With HSE06, we obtain for Ti₂Os [No. 164] an elastic stiffness constant C13 of 161.3 GPa, an elastic stiffness constant C33 of 317.1 GPa, an elastic stiffness constant C44 of 106.1 GPa, a largest local spin magnetic moment μ_spin of 1.360 μ_B, an isotropic Poisson ratio (VRH) of 0.304 and a v_L (polycrystal) of 5.752 km s⁻¹.